Relaxed structures from a DFT study of an adatom of B on free-standing monolayer 2H-MoTe2

They can include metastable forms and reference structures, such as a clean host or a free molecule. Learned potentials proposed many of the starting structures, and made any amorphous part.

A slab (BMo36Te72, charge +2, net moment 1 μB), relaxed in r2SCAN+rVV10:
109
Lattice="21.2375 0 0 -10.6187 18.3922 0 0 0 20" pbc="T T F"
Te 10.619 2.048 8.026
Te 7.078 2.051 8.038
Te 14.161 2.051 8.037
Te 5.315 5.104 8.038
Te 8.852 5.111 8.021
Te 12.387 5.111 8.02
Te 15.924 5.104 8.038
Te -3.541 8.169 8.031
Te 0 8.156 8.043
Te 3.542 8.168 8.031
Te 7.083 8.173 8.026
Te 10.62 8.172 8.02
Te 14.156 8.173 8.027
Te -5.315 11.241 8.031
Te -1.773 11.238 8.034
Te 1.774 11.237 8.033
Te 5.316 11.241 8.029
Te 8.857 11.239 8.037
Te 12.382 11.239 8.038
Te -3.555 14.315 8.043
Te 0 14.31 8.033
Te 3.556 14.315 8.041
Te -1.773 17.376 8.031
Te 1.774 17.376 8.03
Te 0.001 2.045 8.079
Te 3.536 2.042 8.061
Te 17.703 2.042 8.06
Te -1.775 5.085 8.069
Te 1.776 5.084 8.069
Te -7.102 14.313 8.069
Te 7.104 14.313 8.066
Te 10.62 14.311 8.059
Te -8.847 17.371 8.079
Te -5.327 17.388 8.069
Te 5.329 17.388 8.067
Te 8.849 17.371 8.079
Mo 0.002 0.001 9.84
Mo 7.088 0.014 9.839
Mo 10.62 0.005 9.825
Mo 14.151 0.013 9.838
Mo 8.852 3.074 9.825
Mo 12.387 3.075 9.825
Mo 15.931 3.065 9.849
Mo 3.555 6.131 9.839
Mo 7.088 6.129 9.825
Mo 10.62 6.132 9.82
Mo 14.15 6.129 9.825
Mo 17.683 6.132 9.839
Mo -1.773 9.189 9.83
Mo 1.774 9.189 9.829
Mo 5.314 9.195 9.824
Mo 8.856 9.19 9.825
Mo 12.382 9.191 9.825
Mo 15.925 9.195 9.826
Mo 7.087 12.249 9.837
Mo 14.152 12.248 9.839
Mo -3.548 12.263 9.83
Mo 0.001 12.262 9.826
Mo 3.549 12.262 9.828
Mo 10.62 12.264 9.849
Mo -1.774 15.334 9.829
Mo 1.775 15.335 9.828
Mo 5.326 15.336 9.85
Mo 3.526 0.037 9.885
Mo 17.712 0.037 9.884
Mo 1.795 3.035 9.885
Mo 19.444 3.035 9.885
Mo 5.309 3.065 9.85
Mo 0.001 6.113 9.852
Mo -5.324 15.337 9.852
Mo 8.888 15.321 9.883
Mo 12.35 15.322 9.885
Te 10.62 2.05 11.621
Te 7.102 2.055 11.636
Te 14.137 2.055 11.634
Te -1.794 5.137 11.645
Te 1.795 5.137 11.646
Te 5.331 5.123 11.635
Te 8.858 5.114 11.624
Te 12.381 5.114 11.624
Te 15.908 5.122 11.635
Te -3.547 8.183 11.63
Te 0.001 8.179 11.632
Te 3.548 8.183 11.628
Te 7.084 8.173 11.621
Te 10.619 8.166 11.624
Te 14.154 8.172 11.621
Te -5.306 11.229 11.63
Te -1.769 11.24 11.622
Te 1.771 11.24 11.622
Te 5.307 11.229 11.628
Te 8.848 11.216 11.634
Te 12.39 11.216 11.635
Te -7.067 14.271 11.645
Te -3.535 14.304 11.632
Te 0.001 14.306 11.621
Te 3.537 14.303 11.629
Te 7.068 14.271 11.644
Te -5.272 17.379 11.646
Te -1.757 17.374 11.629
Te 1.76 17.374 11.628
Te 5.274 17.378 11.644
Te 3.58 2.067 11.688
Te 17.659 2.066 11.687
Te 10.619 14.26 11.687
Te 0 2.18 11.784
Te -8.73 17.302 11.785
Te 8.731 17.303 11.782
B 0 0 11.98

A slab (BMo36Te72, charge +2, net moment 3 μB), relaxed in r2SCAN+rVV10:
109
Lattice="21.2375 0 0 -10.6187 18.3922 0 0 0 20" pbc="T T F"
Te 3.526 2.034 8.115
Te 7.068 2.043 8.074
Te 10.615 2.045 8.067
Te 14.163 2.046 8.079
Te 17.698 2.049 8.09
Te -0.012 2.08 8.069
Te -1.775 5.093 8.103
Te 1.768 5.088 8.103
Te 5.305 5.101 8.078
Te 8.846 5.104 8.065
Te 12.384 5.107 8.062
Te 15.925 5.109 8.072
Te -3.542 8.171 8.069
Te 0 8.163 8.08
Te 3.54 8.169 8.07
Te 7.076 8.169 8.065
Te 10.617 8.171 8.061
Te 14.158 8.171 8.067
Te -5.31 11.24 8.068
Te -1.77 11.237 8.071
Te 1.771 11.238 8.07
Te 5.312 11.239 8.066
Te 8.855 11.238 8.082
Te 12.385 11.234 8.072
Te -7.092 14.303 8.103
Te -3.551 14.309 8.078
Te 0.001 14.309 8.07
Te 3.556 14.312 8.083
Te 7.092 14.303 8.081
Te 10.624 14.303 8.08
Te -8.829 17.341 8.076
Te -5.325 17.382 8.103
Te -1.773 17.37 8.072
Te 1.769 17.373 8.068
Te 5.316 17.385 8.081
Te 8.845 17.364 8.116
Mo 0.059 0.044 9.784
Mo 3.522 -0.001 9.922
Mo 7.09 0.008 9.878
Mo 10.618 0.004 9.866
Mo 17.668 0.045 9.902
Mo 1.76 3.049 9.922
Mo 19.453 3.046 9.915
Mo 5.31 3.065 9.889
Mo 8.842 3.063 9.867
Mo 12.385 3.068 9.865
Mo 15.93 3.078 9.884
Mo -0.002 6.126 9.889
Mo 3.545 6.134 9.878
Mo 7.083 6.127 9.867
Mo 10.617 6.131 9.861
Mo 14.15 6.126 9.865
Mo 17.684 6.135 9.877
Mo -5.311 9.198 9.865
Mo -1.775 9.192 9.869
Mo 1.775 9.193 9.869
Mo 5.309 9.197 9.865
Mo 8.848 9.182 9.864
Mo 12.386 9.188 9.864
Mo 14.154 12.238 9.876
Mo -3.541 12.26 9.869
Mo 0.001 12.265 9.866
Mo 3.545 12.255 9.867
Mo 7.076 12.256 9.873
Mo 10.63 12.266 9.882
Mo -5.313 15.331 9.889
Mo -1.774 15.325 9.87
Mo 1.772 15.332 9.867
Mo 5.333 15.344 9.881
Mo 8.876 15.267 9.9
Mo 12.361 15.312 9.911
Mo 3.532 18.39 9.874
Te 7.09 2.047 11.68
Te 10.616 2.046 11.663
Te 14.144 2.048 11.667
Te 3.557 2.052 11.705
Te 17.665 2.064 11.711
Te -1.792 5.135 11.683
Te 1.786 5.14 11.686
Te 5.319 5.118 11.676
Te 8.852 5.108 11.662
Te 12.38 5.109 11.663
Te 15.912 5.123 11.677
Te -3.547 8.182 11.67
Te 0 8.183 11.672
Te 3.545 8.183 11.671
Te 7.078 8.17 11.664
Te 10.617 8.166 11.664
Te 14.156 8.17 11.661
Te -5.303 11.23 11.67
Te -1.767 11.24 11.664
Te 1.77 11.241 11.664
Te 5.306 11.232 11.67
Te 8.848 11.221 11.663
Te 12.39 11.216 11.675
Te -7.066 14.269 11.679
Te -3.534 14.299 11.674
Te 0.003 14.306 11.665
Te 3.544 14.305 11.661
Te 7.067 14.276 11.687
Te 10.622 14.266 11.716
Te 8.788 17.331 11.714
Te -5.272 17.371 11.685
Te -1.759 17.367 11.669
Te 1.76 17.371 11.668
Te 5.279 17.377 11.687
B 0.072 0.047 11.939
Te -0.006 2.217 11.894
Te -8.708 17.278 11.878

A slab (BMo36Te72, net moment 1 μB), relaxed in r2SCAN+rVV10:
109
Lattice="21.2375 0 0 -10.6187 18.3922 0 0 0 20" pbc="T T F"
Te -0.005 2.087 8.049
Te 3.523 2.038 8.134
Te 7.069 2.045 8.099
Te 10.615 2.043 8.089
Te 14.163 2.047 8.099
Te 17.707 2.054 8.099
Te -1.77 5.097 8.121
Te 1.77 5.092 8.123
Te 5.305 5.103 8.096
Te 8.845 5.108 8.089
Te 12.387 5.109 8.083
Te 15.928 5.111 8.087
Te -3.537 8.175 8.089
Te 0.001 8.167 8.097
Te 3.537 8.172 8.095
Te 7.076 8.172 8.09
Te 10.618 8.173 8.082
Te 14.16 8.175 8.089
Te -5.309 11.242 8.089
Te -1.77 11.241 8.095
Te 1.771 11.24 8.093
Te 5.309 11.239 8.088
Te 8.853 11.241 8.098
Te 12.39 11.237 8.088
Te -7.091 14.31 8.116
Te -3.548 14.311 8.098
Te -0.001 14.308 8.092
Te 3.549 14.311 8.1
Te 7.089 14.303 8.093
Te 10.629 14.305 8.096
Te -8.822 17.347 8.057
Te -5.326 17.381 8.119
Te -1.775 17.371 8.095
Te 1.768 17.372 8.088
Te 5.313 17.381 8.094
Te 8.817 17.351 8.069
Mo 0.024 0.029 9.721
Mo 3.525 0.003 9.925
Mo 7.084 0.005 9.895
Mo 10.619 0 9.885
Mo 17.673 0.045 9.893
Mo 1.757 3.05 9.928
Mo 19.466 3.042 9.915
Mo 5.309 3.07 9.903
Mo 8.847 3.066 9.886
Mo 12.383 3.071 9.882
Mo 15.936 3.08 9.892
Mo 0.002 6.135 9.904
Mo 3.55 6.136 9.896
Mo 7.078 6.129 9.886
Mo 10.62 6.132 9.879
Mo 14.155 6.127 9.881
Mo 17.682 6.138 9.89
Mo -5.306 9.199 9.883
Mo -1.769 9.194 9.888
Mo 1.767 9.197 9.89
Mo 5.309 9.199 9.885
Mo 8.851 9.189 9.882
Mo 12.384 9.194 9.881
Mo 14.157 12.247 9.889
Mo -3.543 12.264 9.887
Mo 0.003 12.265 9.886
Mo 3.544 12.259 9.886
Mo 7.073 12.259 9.887
Mo 10.632 12.261 9.891
Mo -5.311 15.329 9.903
Mo -1.771 15.326 9.889
Mo 1.769 15.333 9.886
Mo 5.327 15.338 9.891
Mo 8.876 15.282 9.892
Mo 12.365 15.327 9.91
Mo 3.534 18.388 9.887
Te 3.547 2.05 11.713
Te 7.086 2.048 11.69
Te 10.619 2.045 11.678
Te 14.153 2.049 11.674
Te 17.682 2.058 11.71
Te -1.786 5.123 11.684
Te 1.782 5.13 11.694
Te 5.317 5.116 11.693
Te 8.852 5.111 11.677
Te 12.385 5.111 11.677
Te 15.917 5.118 11.688
Te -3.542 8.181 11.683
Te -0.001 8.183 11.692
Te 3.542 8.183 11.685
Te 7.08 8.174 11.678
Te 10.619 8.171 11.677
Te 14.157 8.173 11.672
Te -5.307 11.235 11.683
Te -1.769 11.242 11.679
Te 1.771 11.244 11.681
Te 5.308 11.237 11.684
Te 8.85 11.232 11.675
Te 12.39 11.226 11.685
Te -7.079 14.286 11.685
Te -3.537 14.302 11.689
Te 0.003 14.307 11.682
Te 3.545 14.309 11.676
Te 7.081 14.292 11.686
Te 10.622 14.283 11.709
Te 8.801 17.344 11.736
Te -5.289 17.372 11.695
Te -1.763 17.369 11.684
Te 1.766 17.372 11.683
Te 5.298 17.379 11.686
B 0.09 0.069 11.827
Te -8.711 17.286 11.926
Te -0.004 2.225 11.951

A slab (BMo36Te72, net moment 3 μB), relaxed in r2SCAN+rVV10:
109
Lattice="21.2375 0 0 -10.6187 18.3922 0 0 0 20" pbc="T T F"
Te 7.079 2.045 8.138
Te 10.619 2.043 8.134
Te 14.16 2.045 8.139
Te 0 2.111 8.096
Te -1.777 5.11 8.148
Te 1.778 5.11 8.147
Te 5.31 5.108 8.138
Te 8.85 5.109 8.131
Te 12.389 5.109 8.13
Te 15.928 5.108 8.138
Te -3.539 8.177 8.133
Te 0.001 8.169 8.141
Te 3.54 8.177 8.133
Te 7.079 8.175 8.134
Te 10.619 8.174 8.13
Te 14.159 8.175 8.135
Te -5.307 11.239 8.133
Te -1.769 11.24 8.135
Te 1.771 11.241 8.135
Te 5.309 11.239 8.133
Te 8.851 11.24 8.14
Te 12.388 11.24 8.139
Te -7.083 14.299 8.149
Te -3.545 14.309 8.142
Te 0.001 14.306 8.135
Te 3.547 14.309 8.143
Te 7.085 14.299 8.149
Te -8.794 17.338 8.101
Te 8.797 17.34 8.105
Te -5.305 17.377 8.147
Te -1.767 17.37 8.133
Te 1.769 17.37 8.133
Te 5.308 17.378 8.148
Te 3.539 2.043 8.154
Te 17.699 2.043 8.154
Te 10.619 14.305 8.153
Mo 0.005 0.008 9.703
Mo 7.093 0.001 9.934
Mo 10.62 -0.002 9.929
Mo 14.146 0.001 9.934
Mo 5.314 3.069 9.938
Mo 8.851 3.068 9.928
Mo 12.387 3.069 9.928
Mo 15.925 3.069 9.939
Mo -3.548 6.143 9.934
Mo 0.001 6.128 9.94
Mo 3.549 6.142 9.934
Mo 7.083 6.131 9.928
Mo 10.62 6.131 9.925
Mo 14.156 6.13 9.928
Mo -5.306 9.198 9.928
Mo -1.771 9.197 9.93
Mo 1.772 9.197 9.93
Mo 5.308 9.198 9.928
Mo 8.852 9.193 9.928
Mo 12.387 9.193 9.928
Mo -7.072 12.248 9.934
Mo 7.073 12.249 9.935
Mo -3.54 12.26 9.93
Mo 0.001 12.263 9.928
Mo 3.541 12.26 9.931
Mo 10.62 12.257 9.939
Mo -5.313 15.33 9.941
Mo -1.767 15.328 9.93
Mo 1.769 15.329 9.931
Mo 5.315 15.331 9.941
Mo 3.552 0.007 9.952
Mo 17.686 0.009 9.953
Mo 1.781 3.072 9.952
Mo 19.455 3.072 9.952
Mo 8.853 15.309 9.954
Mo 12.386 15.31 9.953
Te 7.09 2.048 11.728
Te 10.619 2.045 11.721
Te 14.149 2.048 11.728
Te 3.552 2.051 11.738
Te 17.685 2.052 11.74
Te -1.785 5.134 11.734
Te 1.787 5.134 11.734
Te 5.318 5.116 11.729
Te 8.852 5.111 11.722
Te 12.386 5.111 11.722
Te 15.92 5.117 11.729
Te -3.541 8.184 11.728
Te 0.001 8.178 11.726
Te 3.542 8.183 11.728
Te 7.08 8.174 11.721
Te 10.619 8.171 11.723
Te 14.158 8.174 11.721
Te -5.302 11.234 11.729
Te -1.768 11.241 11.724
Te 1.769 11.241 11.724
Te 5.304 11.233 11.729
Te 8.848 11.228 11.728
Te 12.391 11.228 11.729
Te -7.065 14.279 11.735
Te -3.536 14.304 11.726
Te 0.001 14.304 11.725
Te 3.538 14.304 11.726
Te 7.067 14.279 11.736
Te 10.62 14.288 11.742
Te -5.28 17.373 11.736
Te -1.761 17.369 11.728
Te 1.762 17.369 11.729
Te 5.281 17.373 11.737
B 0.001 0.001 11.904
Te 0 2.186 11.894
Te -8.727 17.299 11.894
Te 8.728 17.299 11.895

A slab (BMo36Te72, charge +1), relaxed in r2SCAN+rVV10:
109
Lattice="21.2375 0 0 -10.6187 18.3922 0 0 0 20" pbc="T T F"
Te 0.001 2.045 8.088
Te 3.534 2.04 8.095
Te 7.076 2.048 8.075
Te 10.62 2.046 8.066
Te 14.163 2.049 8.075
Te 17.706 2.041 8.095
Te -1.77 5.083 8.104
Te 1.772 5.083 8.103
Te 5.312 5.104 8.075
Te 8.851 5.11 8.061
Te 12.389 5.111 8.061
Te 15.928 5.105 8.075
Te -3.539 8.169 8.072
Te 0.001 8.158 8.081
Te 3.54 8.169 8.071
Te 7.081 8.174 8.065
Te 10.62 8.174 8.061
Te 14.159 8.175 8.067
Te -5.313 11.243 8.071
Te -1.772 11.238 8.074
Te 1.773 11.238 8.073
Te 5.315 11.243 8.069
Te 8.855 11.242 8.074
Te 12.385 11.242 8.074
Te -7.101 14.318 8.102
Te -3.552 14.314 8.08
Te 0.001 14.309 8.073
Te 3.554 14.314 8.079
Te 7.104 14.318 8.1
Te 10.62 14.314 8.094
Te -8.848 17.371 8.088
Te -5.331 17.386 8.103
Te -1.774 17.374 8.071
Te 1.776 17.374 8.07
Te 5.333 17.386 8.101
Te 8.851 17.372 8.088
Mo 0.002 0.001 9.841
Mo 3.525 0.037 9.909
Mo 7.085 0.011 9.874
Mo 10.62 0.003 9.863
Mo 14.155 0.01 9.873
Mo 17.714 0.037 9.908
Mo 1.795 3.034 9.91
Mo 19.444 3.034 9.91
Mo 5.31 3.065 9.882
Mo 8.851 3.072 9.862
Mo 12.388 3.072 9.862
Mo 15.931 3.066 9.882
Mo 0.001 6.118 9.887
Mo 3.551 6.13 9.874
Mo 7.086 6.13 9.862
Mo 10.62 6.132 9.858
Mo 14.153 6.13 9.863
Mo 17.688 6.131 9.875
Mo -5.31 9.196 9.864
Mo -1.771 9.191 9.869
Mo 1.772 9.191 9.868
Mo 5.312 9.196 9.863
Mo 8.854 9.192 9.861
Mo 12.385 9.193 9.862
Mo -3.545 12.264 9.869
Mo 0.001 12.262 9.866
Mo 3.546 12.263 9.867
Mo 7.086 12.254 9.872
Mo 10.62 12.264 9.881
Mo 14.153 12.253 9.874
Mo -5.32 15.334 9.886
Mo -1.773 15.332 9.868
Mo 1.775 15.332 9.867
Mo 5.323 15.334 9.885
Mo 8.889 15.322 9.908
Mo 12.35 15.323 9.909
Te 10.62 2.048 11.657
Te 3.571 2.061 11.716
Te 7.096 2.053 11.669
Te 14.144 2.053 11.668
Te 17.668 2.061 11.716
Te -1.787 5.124 11.676
Te 1.789 5.124 11.676
Te 5.326 5.118 11.668
Te 8.856 5.113 11.658
Te 12.384 5.113 11.659
Te 15.914 5.118 11.669
Te -3.544 8.18 11.665
Te 0.001 8.178 11.67
Te 3.546 8.18 11.664
Te 7.083 8.174 11.657
Te 10.619 8.169 11.659
Te 14.156 8.174 11.657
Te -5.307 11.234 11.665
Te -1.769 11.24 11.66
Te 1.772 11.24 11.66
Te 5.309 11.234 11.663
Te 8.85 11.223 11.667
Te 12.389 11.224 11.668
Te -7.075 14.283 11.675
Te -3.536 14.305 11.669
Te 0.001 14.307 11.66
Te 3.539 14.305 11.667
Te 7.077 14.283 11.674
Te 10.619 14.271 11.715
Te -5.286 17.38 11.675
Te -1.762 17.374 11.664
Te 1.765 17.373 11.663
Te 5.289 17.379 11.674
Te 0.001 2.177 11.847
Te -8.732 17.304 11.848
Te 8.734 17.304 11.847
B 0.001 0 11.939

A slab (BMo36Te72, charge +1, net moment 2 μB), relaxed in r2SCAN+rVV10:
109
Lattice="21.2375 0 0 -10.6187 18.3922 0 0 0 20" pbc="T T F"
Te 3.53 2.03 8.112
Te 7.072 2.044 8.073
Te 10.613 2.044 8.066
Te 14.156 2.048 8.077
Te -0.013 2.069 8.082
Te 17.692 2.052 8.079
Te -1.78 5.101 8.092
Te 1.773 5.09 8.095
Te 5.307 5.098 8.078
Te 8.846 5.107 8.063
Te 12.383 5.11 8.057
Te 15.921 5.111 8.069
Te -3.541 8.175 8.065
Te 0.001 8.162 8.078
Te 3.541 8.17 8.07
Te 7.08 8.171 8.065
Te 10.617 8.172 8.06
Te 14.155 8.175 8.067
Te -5.311 11.241 8.069
Te -1.77 11.24 8.072
Te 1.775 11.239 8.069
Te 5.315 11.24 8.068
Te 8.858 11.243 8.084
Te 12.387 11.237 8.07
Te -7.096 14.309 8.115
Te -3.549 14.31 8.078
Te 0.002 14.308 8.071
Te 3.558 14.314 8.084
Te 7.099 14.308 8.086
Te 10.629 14.31 8.096
Te -8.819 17.345 8.06
Te -5.327 17.38 8.113
Te -1.774 17.37 8.072
Te 1.77 17.373 8.066
Te 5.314 17.385 8.082
Te 8.841 17.372 8.111
Mo 0.072 0.004 9.782
Mo 7.092 0.011 9.877
Mo 10.62 0 9.863
Mo 14.15 0.001 9.871
Mo 17.67 0.05 9.895
Mo 1.778 3.053 9.912
Mo 5.313 3.057 9.886
Mo 8.845 3.067 9.863
Mo 12.379 3.074 9.86
Mo 15.927 3.075 9.876
Mo 19.433 3.056 9.899
Mo -0.001 6.119 9.882
Mo 3.547 6.133 9.874
Mo 7.081 6.129 9.863
Mo 10.618 6.13 9.857
Mo 14.148 6.128 9.86
Mo 17.681 6.14 9.87
Mo -5.308 9.196 9.862
Mo -1.773 9.191 9.865
Mo 1.772 9.194 9.866
Mo 5.313 9.196 9.863
Mo 8.852 9.186 9.863
Mo 12.381 9.194 9.863
Mo 14.154 12.237 9.876
Mo -3.543 12.263 9.868
Mo 0.006 12.262 9.863
Mo 3.548 12.257 9.866
Mo 7.077 12.258 9.874
Mo 10.637 12.262 9.885
Mo -5.307 15.325 9.891
Mo -1.772 15.326 9.868
Mo 1.772 15.335 9.866
Mo 5.335 15.342 9.88
Mo 8.878 15.288 9.904
Mo 12.366 15.345 9.921
Mo -7.111 18.387 9.925
Te 7.095 2.049 11.676
Te 10.616 2.046 11.657
Te 3.559 2.053 11.702
Te 14.14 2.053 11.66
Te 17.661 2.07 11.703
Te -1.794 5.135 11.674
Te 1.787 5.137 11.679
Te 5.321 5.115 11.669
Te 8.853 5.111 11.657
Te 12.38 5.112 11.659
Te 15.909 5.124 11.666
Te -3.545 8.183 11.664
Te 0 8.178 11.664
Te 3.545 8.183 11.663
Te 7.081 8.171 11.659
Te 10.618 8.166 11.66
Te 14.154 8.172 11.653
Te -5.302 11.228 11.667
Te -1.766 11.239 11.657
Te 1.773 11.24 11.661
Te 5.308 11.231 11.666
Te 8.85 11.224 11.662
Te 12.393 11.216 11.677
Te -7.065 14.267 11.676
Te -3.529 14.297 11.674
Te 0.005 14.304 11.66
Te 3.545 14.308 11.657
Te 7.071 14.279 11.683
Te 10.624 14.272 11.711
Te 8.784 17.336 11.722
Te -5.27 17.371 11.679
Te -1.757 17.368 11.665
Te 1.761 17.372 11.666
Te 5.282 17.38 11.681
Te -0.007 2.182 11.824
B 0.094 0.001 11.943
Te -8.676 17.265 11.933

A slab (BMo36Te72, charge +2, net moment 1 μB), relaxed in HSE06:
109
Lattice="21.0747 0 0 -10.5374 18.2512 0 0 0 20" pbc="T T F"
Te 7.023 2.033 8.046
Te 10.538 2.031 8.035
Te 14.053 2.033 8.047
Te 5.273 5.064 8.046
Te 8.784 5.071 8.028
Te 12.292 5.071 8.028
Te 15.803 5.064 8.047
Te -3.513 8.106 8.04
Te 3.515 8.106 8.04
Te 7.028 8.109 8.035
Te 10.538 8.109 8.028
Te 14.048 8.11 8.036
Te -5.273 11.154 8.04
Te -1.759 11.151 8.045
Te 1.76 11.151 8.044
Te 5.274 11.154 8.04
Te 8.788 11.152 8.047
Te 12.288 11.152 8.047
Te 0 14.199 8.044
Te -1.759 17.241 8.04
Te 1.76 17.241 8.04
Te -0.001 2.028 8.092
Te 3.507 2.024 8.069
Te 17.567 2.024 8.07
Te -1.761 5.046 8.078
Te 1.762 5.045 8.078
Te 0.001 8.093 8.053
Te -7.048 14.202 8.079
Te -3.528 14.204 8.054
Te 3.529 14.204 8.054
Te 7.048 14.201 8.079
Te 10.537 14.2 8.07
Te -8.781 17.236 8.092
Te 8.78 17.236 8.093
Te -5.287 17.253 8.078
Te 5.286 17.253 8.079
Mo 7.034 0.011 9.841
Mo 10.538 0.003 9.827
Mo 14.041 0.011 9.841
Mo 8.784 3.05 9.826
Mo 12.292 3.05 9.826
Mo 3.527 6.084 9.84
Mo 7.034 6.081 9.826
Mo 10.538 6.083 9.82
Mo 14.042 6.081 9.826
Mo 17.548 6.085 9.841
Mo -1.759 9.118 9.833
Mo 1.761 9.118 9.833
Mo 5.272 9.123 9.827
Mo 8.788 9.118 9.826
Mo 12.288 9.119 9.826
Mo 15.805 9.124 9.827
Mo -3.52 12.168 9.833
Mo 0.001 12.167 9.83
Mo 3.521 12.167 9.833
Mo 7.031 12.153 9.841
Mo 14.045 12.153 9.841
Mo -1.76 15.216 9.833
Mo 1.761 15.216 9.833
Mo 0 -0.001 9.85
Mo 3.501 0.036 9.888
Mo 17.572 0.036 9.889
Mo 1.782 3.013 9.888
Mo 5.266 3.039 9.85
Mo 15.809 3.04 9.851
Mo 19.292 3.014 9.888
Mo 0.001 6.065 9.855
Mo 10.538 12.17 9.851
Mo -5.284 15.218 9.856
Mo 5.284 15.218 9.856
Mo 8.818 15.199 9.888
Mo 12.256 15.2 9.888
Te 7.047 2.039 11.628
Te 10.538 2.033 11.615
Te 14.028 2.039 11.629
Te -1.781 5.099 11.642
Te 1.783 5.098 11.642
Te 5.29 5.082 11.628
Te 8.79 5.074 11.617
Te 12.286 5.074 11.618
Te 15.786 5.083 11.629
Te -3.52 8.12 11.625
Te 0.001 8.116 11.627
Te 3.521 8.12 11.624
Te 7.03 8.108 11.615
Te 10.538 8.102 11.618
Te 14.046 8.108 11.615
Te -5.264 11.142 11.625
Te 5.265 11.141 11.625
Te 8.78 11.128 11.629
Te 12.295 11.128 11.629
Te -1.756 11.153 11.618
Te 1.757 11.152 11.618
Te -7.012 14.158 11.642
Te -3.508 14.193 11.628
Te 0 14.196 11.618
Te 3.508 14.192 11.627
Te 7.012 14.157 11.642
Te -5.23 17.245 11.642
Te -1.744 17.24 11.624
Te 1.744 17.24 11.625
Te 5.23 17.244 11.642
Te 3.553 2.051 11.682
Te 17.522 2.051 11.683
Te 10.537 14.147 11.683
Te 0 2.168 11.781
Te -8.659 17.166 11.782
Te 8.66 17.167 11.78
B 0.001 0 11.972

A slab (BMo36Te72, charge -1, net moment 2 μB), relaxed in r2SCAN+rVV10:
109
Lattice="21.2375 0 0 -10.6187 18.3922 0 0 0 20" pbc="T T F"
Te -0.002 2.135 8.064
Te -8.772 17.324 8.064
Te 8.785 17.333 8.081
Te 3.536 2.042 8.162
Te 7.078 2.043 8.153
Te 10.62 2.041 8.154
Te 14.162 2.043 8.156
Te 17.702 2.042 8.162
Te -1.774 5.117 8.158
Te 1.775 5.117 8.156
Te 5.307 5.109 8.153
Te 8.848 5.109 8.151
Te 12.391 5.109 8.151
Te 15.932 5.109 8.154
Te -3.536 8.18 8.152
Te 0.001 8.175 8.156
Te 3.538 8.18 8.152
Te 7.077 8.176 8.153
Te 10.62 8.176 8.15
Te 14.162 8.176 8.155
Te -5.303 11.24 8.151
Te -1.767 11.241 8.155
Te 1.77 11.242 8.154
Te 5.306 11.241 8.151
Te 8.849 11.243 8.154
Te 12.39 11.242 8.152
Te -7.075 14.297 8.156
Te -3.538 14.306 8.155
Te 0.002 14.305 8.154
Te 3.543 14.307 8.158
Te 7.079 14.3 8.156
Te 10.619 14.309 8.16
Te -5.3 17.372 8.154
Te -1.765 17.367 8.151
Te 1.769 17.368 8.151
Te 5.305 17.374 8.157
Mo 0.018 0.012 9.631
Mo 3.553 0.001 9.944
Mo 7.092 -0.002 9.946
Mo 1.777 3.076 9.946
Mo 5.312 3.068 9.947
Mo 8.85 3.065 9.945
Mo 12.389 3.067 9.945
Mo 15.928 3.069 9.949
Mo 19.456 3.076 9.948
Mo -3.544 6.145 9.948
Mo 3.545 6.144 9.947
Mo 7.079 6.131 9.945
Mo 10.62 6.131 9.943
Mo 14.159 6.131 9.945
Mo -5.303 9.2 9.947
Mo -1.768 9.2 9.949
Mo 1.77 9.201 9.949
Mo 5.306 9.2 9.947
Mo 8.85 9.195 9.944
Mo 12.389 9.196 9.944
Mo -7.07 12.251 9.946
Mo -3.536 12.262 9.948
Mo 0.002 12.263 9.948
Mo 3.539 12.261 9.948
Mo 7.071 12.254 9.947
Mo 10.621 12.259 9.947
Mo -5.305 15.326 9.95
Mo -1.766 15.325 9.948
Mo 1.768 15.327 9.948
Mo 8.848 15.309 9.95
Mo 12.391 15.31 9.946
Mo 0.002 18.388 9.947
Mo 3.529 18.389 9.948
Mo 17.683 0.007 9.951
Mo 0.001 6.137 9.952
Mo 5.311 15.328 9.952
Te 3.537 2.042 11.738
Te 7.081 2.045 11.74
Te 10.619 2.043 11.737
Te 14.158 2.045 11.74
Te 17.7 2.045 11.744
Te -1.777 5.121 11.741
Te 1.779 5.12 11.741
Te 5.311 5.11 11.74
Te 8.85 5.109 11.736
Te 12.389 5.11 11.738
Te 15.927 5.111 11.742
Te -3.538 8.181 11.745
Te 0.001 8.178 11.745
Te 3.54 8.181 11.744
Te 7.079 8.175 11.737
Te 10.619 8.175 11.737
Te 14.16 8.176 11.736
Te -5.304 11.239 11.744
Te -1.767 11.242 11.742
Te 1.77 11.242 11.743
Te 5.306 11.239 11.744
Te 8.85 11.238 11.739
Te 12.39 11.238 11.74
Te -7.073 14.293 11.739
Te -3.537 14.305 11.743
Te 0.001 14.305 11.743
Te 3.541 14.306 11.742
Te 7.076 14.293 11.743
Te 10.621 14.306 11.742
Te -5.296 17.373 11.739
Te -1.765 17.368 11.743
Te 1.767 17.368 11.745
Te 5.298 17.373 11.744
B -0.001 -0.001 11.767
Te -0.001 2.175 11.93
Te -8.736 17.303 11.928
Te 8.734 17.303 11.936
